With r²SCAN on r²SCAN+rVV10 geometries, we obtain for a C atom (in C2H5; bonded to 2 H and C, and to 2 Ru of the surface; one of 2 alike) of reacted GaEt3 (split into C2H5Ga (on Al and Ru) and 2 × C2H5 (on Ru)) on bare RuAl (110) substrate (surface concentration Γ = 1.00 nm⁻²) (remark: other products may be lower) a Bader effective charge of carbon in the ground state of -0.39 e, a C Bader charge (core-hole state, incl. hole charge) of -1.17 e and a ΔN_Bader of the adsorbate (core-hole state minus ground state, overestimates charge transfer) of 0.80.
With r²SCAN on r²SCAN+rVV10 geometries, we obtain for a C atom (bonded to 3 H and C) of intact adsorbed MeCHO on HfO2 (amorphous, 6.7 surface OH per nm²) (surface concentration Γ = 0.84 nm⁻²) (remark: one small patch, and a learned potential made the glass; a bond of the surface opens) a Bader effective charge of carbon in the ground state of 0.04 e, a C Bader charge (core-hole state, incl. hole charge) of -1.13 e and a ΔN_Bader of the adsorbate (core-hole state minus ground state, overestimates charge transfer) of 0.18.
Calculations on a C atom (in a molecule with no bond to the surface; bonded to 3 H and Ga; C-Ga 1.98 Å; one of 2 alike) of intact adsorbed GaMe3 on SiO2 (amorphous, 4.1 surface OH per nm²) (surface concentration Γ = 0.69 nm⁻²) with r²SCAN on r²SCAN+rVV10 geometries (remark: one small patch, and a learned potential made the glass; the surface is metastable, as it has a lower form) yield a Bader effective charge of carbon in the ground state of -0.32 e, a C Bader charge (core-hole state, incl. hole charge) of -1.21 e and a ΔN_Bader of the adsorbate (core-hole state minus ground state, overestimates charge transfer) of 0.08.
Calculations on a C atom (in C5MoO5; bonded to O and Mo, and to Cu of the surface; one of 2 alike) of the adsorbed product of the step Mo(CO)6 → Mo(CO)5* + CO* on pristine Cu(111) (surface concentration Γ = 1.14 nm⁻²) with r²SCAN on r²SCAN+rVV10 geometries (remark: the product may have lower forms) yield a Bader effective charge of carbon in the ground state of 0.81 e, a C Bader charge (core-hole state, incl. hole charge) of 0.18 e and a ΔN_Bader of the adsorbate (core-hole state minus ground state, overestimates charge transfer) of 0.89.
Calculations on a C atom (bonded to 3 H and Si; one of 3 alike) of intact adsorbed SiHMe3 on clean C54-TiSi2(001) slab (surface concentration Γ = 0.64 nm⁻²) with r²SCAN on r²SCAN+rVV10 geometries (remark: the thin slab distorts; the surface is metastable, as it has a lower form; at best metastable, as a reacted form is lower; the hole is probably overscreened in this small cell) yield a C Bader charge (core-hole state, incl. hole charge) of -1.45 e and a ΔN_Bader of the adsorbate (core-hole state minus ground state, overestimates charge transfer) of 0.30.
With r²SCAN on r²SCAN+rVV10 geometries, we obtain for a C atom (bonded to 2 H and 2 C; C-C 1.48 to 1.52 Å) of intact adsorbed butanal on Al2O3 (amorphous, 7.2 surface OH per nm²) (surface concentration Γ = 0.90 nm⁻²) (remark: one small patch, and a learned potential made the glass; the surface is metastable, as it has a lower form) a Bader effective charge of carbon in the ground state of 0.01 e.
Calculations on a C atom (in C8H10O2Ru; bonded to 3 C and Ru; one of 2 alike) of the adsorbed product of the step Ru(dmbd)(CO)3 → Ru(dmbd)(CO)2* + CO* (dmbd = 2,3-dimethylbutadiene) on Ru(0001), with a quarter layer of O in hcp hollows (2×2) (coverage 0.99 per nm²) with r²SCAN on r²SCAN+rVV10 geometries (remark: the product may have lower forms) yield a Bader effective charge of carbon in the ground state of -0.12 e, a C Bader charge (core-hole state, incl. hole charge) of -1.21 e and a ΔN_Bader of the adsorbate (core-hole state minus ground state, overestimates charge transfer) of 0.87.
Calculations on a C atom (bonded to H and 2 C; one of 5 alike) of intact adsorbed aniline on bare TiN(100) (coverage 0.86 per nm²) with r²SCAN on r²SCAN+rVV10 geometries yield a Bader effective charge of carbon in the ground state of -0.03 e, a C Bader charge (core-hole state, incl. hole charge) of -1.32 e, a ΔN_Bader of the adsorbate (core-hole state minus ground state, overestimates charge transfer) of 0.94 and a peak-to-peak variation of the initial-state carbon 1s shift among like atoms of 0.25 eV.
With r2SCAN meta-GGA, we obtain for a Ru interstitial defect in 4H-SiC (polytype 4H, total charge Q = -2) an average net Bader charge of 4 carbon atoms at a distance of 2.1 Å from the defect centre of -2.53 e, an average net Bader charge of 6 silicon atoms at a distance of 2.3 Å from the defect centre of 2.61 e, an average net Bader charge of 5 carbon atoms at a distance of 3.6 Å from the defect centre of -2.75 e, an average net Bader charge of 3 silicon atoms at a distance of 3.8 Å from the defect centre of 2.78 e and an atoms-in-molecules (AIM) charge of one silicon atom 3.9 Å from the defect's center of 2.78 e.
With r²SCAN on r²SCAN+rVV10 geometries, we obtain for a C atom (bonded to H, 2 C and Mg; one of 4 alike) of intact adsorbed MgCp2 on bare Si(100), with buckled dimers (p(2×2)) (coverage 0.85 per nm²) (remark: partly dissociated, with a bond stretched by over 18%) a Bader effective charge of carbon in the ground state of -0.10 e.
Calculations on a C atom (bonded to 2 N, and to Si of the surface) of intact adsorbed 1,3-dimethylimidazol-2-ylidene on Si0.5Ge0.5(100)-(2×1):H with one H per dimer atom (surface concentration Γ = 0.82 nm⁻²) with r²SCAN on r²SCAN+rVV10 geometries (remark: one random arrangement of the alloy; at best metastable, as a reacted form is lower; a bond of the surface opens; less sure, as electrons probably drifted into a level that the hole pulls down) yield a C Bader charge (core-hole state, incl. hole charge) of -0.34 e and a ΔN_Bader of the adsorbate (core-hole state minus ground state, overestimates charge transfer) of 0.36.
With r²SCAN on r²SCAN+rVV10 geometries, we obtain for a C atom (in C2H3O; bonded to O and C, and to N of the surface) of reacted acetic acid (split into C2H3O (on N and Si) and OH (on Si)) on pristine (0001) facet of β-phase Si3N4 (surface concentration Γ = 0.67 nm⁻²) (remark: the surface is metastable, as it has a lower form; other products may be lower) a Bader effective charge of carbon in the ground state of 1.36 e.
With r²SCAN on r²SCAN+rVV10 geometries, we obtain for a C atom (in CH3; bonded to 3 H, and to 3 W of the surface) of the adsorbed product of the step SiMe3* → SiMe2* + Me* (earlier: SiMe3(NMe2) dissociates at its bond to NMe2) on bare W(110) (coverage 0.88 per nm²) (remark: the product may have lower forms) a Bader effective charge of carbon in the ground state of -0.61 e, a C Bader charge (core-hole state, incl. hole charge) of -1.30 e and a ΔN_Bader of the adsorbate (core-hole state minus ground state, overestimates charge transfer) of 0.66.
Calculations on a C atom (in C2H5; bonded to 2 H and C, and to Ga of the surface) of reacted AlEt3 (split into C4H10Al (on O) and C2H5 (on Ga)) on bare amorphous InGaZnO4 substrate (surface concentration Γ = 0.86 nm⁻²) with r²SCAN on r²SCAN+rVV10 geometries (remark: one small patch, and a learned potential made the glass; other products may be lower) yield a Bader effective charge of carbon in the ground state of -0.36 e, a C Bader charge (core-hole state, incl. hole charge) of -1.19 e and a ΔN_Bader of the adsorbate (core-hole state minus ground state, overestimates charge transfer) of 0.40.
With r²SCAN on r²SCAN+rVV10 geometries, we obtain for a C atom (bonded to 2 H and 2 C; one of 2 alike) of intact adsorbed Ru(EtCp)2 on pristine Mo(110) (surface concentration Γ = 0.89 nm⁻²) (remark: partly dissociated, with a bond stretched by over 18%) a Bader effective charge of carbon in the ground state of 0.07 e, a C Bader charge (core-hole state, incl. hole charge) of -1.08 e and a ΔN_Bader of the adsorbate (core-hole state minus ground state, overestimates charge transfer) of 0.72.
Calculations on a C atom (bonded to N and 2 C; C-N 1.36 Å, C-C 1.40 to 1.41 Å) of intact adsorbed benzotriazole on Ir(111), with a quarter layer of O in fcc hollows (2×2) (coverage 0.98 per nm²) with r²SCAN on r²SCAN+rVV10 geometries yield a Bader effective charge of carbon in the ground state of 0.52 e, a C Bader charge (core-hole state, incl. hole charge) of -0.82 e and a ΔN_Bader of the adsorbate (core-hole state minus ground state, overestimates charge transfer) of 0.67.